Calculations on a (11-20) slab of rhombohedral Cu4Ag2Pt in R3m (5.4 Å thin film) with r²SCAN yield a surface energy γ of 1.49 J m⁻².

With r²SCAN, we obtain for a (110) slab of orthorhombic Ti3PN in Cmcm (12.1 Å thin film) a surface energy γ of 2.39 J m⁻².

With r2SCAN+rVV10, we obtain for a (110) slab of cubic AlNiGe in F-43m (5.9 Å thin film) a surface energy γ of 1.72 J m⁻².

With r2SCAN+SOC, we obtain for a (001) slab of monoclinic SbP5 in P2_1/m (16.3 Å thin film) (remark: doubtful: it includes the strain energy of another functional's geometry) a surface energy γ of 0.37 J m⁻².

Calculations on the (001) surface of V2Ru in Cmcm (4.2 Å film) with r²SCAN yield a surface energy γ of 2.81 J m⁻².

With HISS, we obtain for the (110) surface of Mg4Ag5Bi in P4/mmm (7.1 Å film) (remark: doubtful: it includes the strain energy of another functional's geometry) a surface energy γ of 0.71 J m⁻².

With BEEF-vdW, we obtain for the (110) surface of MgScRhZn in F-43m (6.8 Å film) (remark: doubtful: it includes the strain energy of another functional's geometry) a surface energy γ of 1.20 J m⁻².

With PBEsol, we obtain for a (111) slab of cubic platinum (Pt) in Fm-3m (9.0 Å thin film) a surface energy γ of 1.85 J m⁻². Experiment gives Pt (Fm-3m) a mean surface energy of 2.28 J/m² (polycrystal).

With HSE06, we obtain for a (010) slab of orthorhombic Ni2Y3Si2 in Immm (10.1 Å thin film) (remark: doubtful: it includes the strain energy of another functional's geometry) a surface energy γ of 1.61 J m⁻².

Calculations on a (010) slab of orthorhombic InBiSe3 in Pnma (8.2 Å thin film) with BLYP (remark: doubtful: it includes the strain energy of another functional's geometry) yield a surface energy γ of 0.15 J m⁻².

Calculations on a (100) slab of tetragonal VTaO5 in P4/n (13.6 Å thin film) with WC (remark: doubtful: it includes the strain energy of another functional's geometry) yield a surface energy γ of 0.70 J m⁻².

Calculations on a (110) slab of orthorhombic Au2RhNb2 in Immm (9.3 Å thin film) with r2SCAN+SOC (remark: doubtful: it includes the strain energy of another functional's geometry) yield a surface energy γ of 1.76 J m⁻².

Calculations on a (100) slab of tetragonal Al2InZn2 in I4/mmm (5.9 Å thin film) with PBEsol yield a surface energy γ of 0.96 J m⁻².

With optPBE-vdW, we obtain for a (001) slab of monoclinic CuAg2Co2 in C2/m (16.6 Å thin film) (remark: doubtful: it includes the strain energy of another functional's geometry) a surface energy γ of 1.21 J m⁻².

Calculations on a (010) slab of monoclinic InBNP in Cm (6.0 Å thin film) with PET-MAD-S 1.6 (machine-learned potential) (remark: doubtful: the cells may differ in a second way, such as a distortion that only some of them made, so their differences needn't come from the stated change) yield a surface energy γ of 0.02 J m⁻².

With HSE06, we obtain for the (11-20) surface of Cd2Zn2S3Se in R3m (4.0 Å film) a surface energy γ of 0.30 J m⁻².